Q: What does LAK give for SrPdAl<sub>3</sub> (space group No. 107) (+2.25% [001]/[110] shear strain)?
A: The mean density of states in a window of roughly ±0.2 eV centred on E<sub>F</sub> is 0.406 states/eV per atom.

Q: What does HSE give for Ga3Al2AsSb4 (space group Imm2) (-1.5% uniaxial strain along [010])?
A: The d<sub>max</sub> from As to its first coordination shell is 2.523 Å and the mean ε<sub>trans</sub> is 0.344 %.